1. Hf3Rh2CuGaAl2 [Amm2, No. 38], (010) slab, thickness t = 12.4 Å: DFT-LDA electron work function 4.04 eV
2. V2Se [P4/nmm, No. 129], 2D sheet, thickness of 3 layers: HISS+SOC electron work function 4.15 eV
3. Mo3VS6Se2 [Cm, No. 8]: r2SCAN+D3(BJ) a 25.21 Å, lattice parameter b 3.204 Å, lattice parameter c 5.557 Å
4. gahnite (ZnAl2O4), selenium substituting for oxygen, 1 in every 16 substituted: DFT-LDA (remark: doubtful: it includes the strain energy of another functional's geometry) substitution energy E_sub 6.74 eV
5. Cs4Cl3F [Pm-3m, No. 221]: DFT (PBEsol) mean atomic volume 38.2 Å³ per atom
6. Fe2TlSnO6 [R3, No. 146], silicon substituting for tin, 1 in every 4 substituted: DFT (r2SCAN) substitution energy E_sub -2.37 eV
7. CoAlF6 [R-3, No. 148]: DFT (r2SCAN) D(E) averaged from about 0.2 eV below to about 0.2 eV above EF 0.649 states/eV per atom, DOS spin polarization near EF -100 %, largest on-site spin moment 3.229 μ_B
8. MgHg2STe2 [P1, No. 1]: DFT (PBEsol) VRH shear modulus G 13.58 GPa, Hill Young's modulus EH 36.92 GPa, Poisson's ratio νH in the Hill approximation 0.360, polycrystalline longitudinal elastic wave velocity vl 3.097 km s⁻¹, aggregate shear-wave velocity VS 1.450 km s⁻¹, ΘD (elastic) 155.5 K